First-principles data

Compound  Space group  Method  r2SCAN-calculated ε_inf
ordered CuGaTe0.5S1.5  C2, no. 5  r2SCAN meta-GGA  8.52
K3NO4  Pnma, no. 62  r2SCAN meta-GGA  2.42